Computed values

Within r2SCAN+rVV10, Sn2S3 (001) (Pnma) with a FeSe2 (010) (Pnnm) overlayer is found to have a work of separation W_sep of 0.328 J m⁻², a minimum atom–atom distance between film and substrate of 2.45 Å and an interfacial dipole energy of 0.343 eV.

Within r2SCAN+rVV10 with HSE06 band edges, XeF4 (10-2) (P21/c) grown on AlInAs2 (112) (P-4m2) [zincblende (110)] is found to have an E_v(XeF4) - E_v(AlInAs2) of -2.99 eV and an E_c(XeF4) - E_c(AlInAs2) of 0.259 eV.

Within HSE06 with spin–orbit coupling, the interface of InGaP (In content 50%) with In0.5Al0.5As0.875P0.125, pseudomorphic on GaAs(001) is found to have an E_c(In0.5Al0.5As0.875P0.125) - E_c(In0.5Ga0.5P) of -0.0130 eV, an E_v(In0.5Ga0.5P) - E_v(In0.5Al0.5As0.875P0.125) of -0.298 eV, a computed E_g(In0.5Ga0.5P) of 1.94 eV and a computed E_g(In0.5Al0.5As0.875P0.125) of 1.63 eV.

Within r2SCAN+rVV10, MgO (100) (Fm-3m) with a Na (100) (Im-3m) overlayer is found to have a minimum atom–atom distance between film and substrate of 2.56 Å and an interfacial dipole energy of 0.813 eV.

Within r2SCAN+rVV10, SrZnO2 (101) (Pnma) with a RbHgF3 (100) (Pm-3m) overlayer is found to have a work of separation W_sep of 1.47 J m⁻², a minimum atom–atom distance between film and substrate of 2.00 Å and an interfacial dipole energy of 0.539 eV.

TiN (001) bonded to berlinite-type AlPO4 (10−12) was studied in r2SCAN+rVV10, where its metal–substrate distance equals 2.18 Å.

Within r2SCAN+rVV10, Ta(110) on TiN(001) (rock salt structure) is found to have a work of separation W_sep of 2.78 J m⁻², a work of adhesion W_ad (at most 2γ_metal) of 2.78 J m⁻², a wetting angle θ of 91.5 degrees and a metal–substrate distance of 1.60 Å.

Ni alloyed with Sn (T = 800 K) was studied in r²SCAN, where its Gibbs free energy of grain boundary segregation equals -0.728 eV, its strongest segregation energy equals -1.01 eV and its volume increase per atom of solute in solid solution equals 8.63 Å^3.

P-3m1 SrMg2Bi2(0001) on Cmc21 Cs2S3(110) was studied in r2SCAN+rVV10, where its work of separation W_sep equals 0.374 J m⁻², its minimum atom–atom distance between film and substrate equals 2.50 Å and its interfacial dipole energy equals 1.10 eV.

Within r2SCAN+rVV10, MnS (100) (Fm-3m) with a HfO2 (100) (Pca21) overlayer is found to have a work of separation W_sep of 1.61 J m⁻², a minimum atom–atom distance between film and substrate of 2.02 Å and an interfacial dipole energy of 0.544 eV.

Si3N4 (10-10) (P63/m) with a Gd3BiO3 (100) (C2/m) overlayer was studied in r2SCAN+rVV10, where its work of separation W_sep equals 2.15 J m⁻², its minimum atom–atom distance between film and substrate equals 1.65 Å and its interfacial dipole energy equals -1.83 eV.

ScAlN2 (110) (Pmc21) [wurtzite (10-10)] with a W (110) (Pm-3n) overlayer, coincidence cell 2 was studied in r2SCAN+rVV10, where its minimum atom–atom distance between film and substrate equals 1.98 Å and its interfacial dipole energy equals 2.29 eV.

Within r2SCAN+rVV10 with HSE06 band edges, IrGe (101) (Pnma) on BeO (10-10) (P63mc) (remark: this method failed a lab check: a barrier's change between two metals on one substrate) is found to have an n-type Schottky barrier height of 5.17 eV and a p-type Schottky barrier height of 4.43 eV.

Within r2SCAN+rVV10, Fm-3m ScSe(100) on Pnma Nd2S3(100) (remark: this method failed a lab check: work of separation) is found to have a work of separation W_sep of 0.998 J m⁻².

Within r2SCAN+rVV10, BiTeBr/GeH bilayer (remark: unreliable, as it has next to no gap) is found to have an interfacial binding energy (E_b) of 7.12 meV/Å², a d_int of 2.64 Å and an interface dipole potential step of -0.0154 eV.

TiO2 (100) (P42/mnm) with an Ag (111) (Fm-3m) overlayer was studied in r2SCAN+rVV10 (remark: this method failed a lab check: work of separation), where its work of separation W_sep equals 0.582 J m⁻².